- RuIr2Co, (100) film, about 8 Å thick ({110} on the underlying tetragonal axes), with Pt for the outermost Ru: HISS electronic DOS in a window of about ±0.2 eV centered on the Fermi energy 0.510 states/eV per atom, DOS spin polarization near EF -27.27 %, highest spin moment of any atom 2.426 μB
- In2Al5As4Sb3 (space group Cm, #8): r²SCAN a-axis length 7.355 Å, cell length b 4.247 Å, unit-cell edge length c 24.46 Å
- lithium tungsten oxide-IV(100), d_slab = 9.8 Å: SevenNet-0+D3(BJ) (machine-learned potential) surface formation energy 0.59 J/m²
- Co3Ni (space group Pmmn), (100) surface, 4.0 Å film: GGA-PBEsol magnetic moment per atom 1.47 μB/atom